DFT results

[HSE] V5Cr3, (110)-oriented film, about 8 Å thick, with Mo for the outermost Cr: work function Φ = 5.03 eV
[GGA-PBEsol] Ca3RhFeO6 [No. 167], neutral Fe-on-Rh antisite defect (Fe_Rh), 44-atom cell, from the pure elements: defect formation enthalpy ΔH_f = -1.27 eV